Calculated properties

## methylated amorphous SiO2 (a model of SiOCH), with 2.8 Si-CH3 and 1.4 OH per nm², 1-hexene adsorbed, 1.45 nm² cell
transition-state theory on r²SCAN+rVV10 results
remark: not checked against measurements; one patch of a glass that a learned potential made; the slab may have a lower form
k_B T² d ln k_des/dT for molecular desorption at 250 °C: 0.55 eV
log10 of the frequency factor for molecular desorption in s⁻¹ at 250 °C: 17.1
log10 of the molecular desorption rate constant in s⁻¹ at 150 °C: 10.5
log10 of the molecular desorption rate constant in s⁻¹ at 250 °C: 11.7
log10 of the molecular desorption rate constant in s⁻¹ at 350 °C: 12.6
log10 of the molecular desorption rate constant in s⁻¹ at 450 °C: 13.2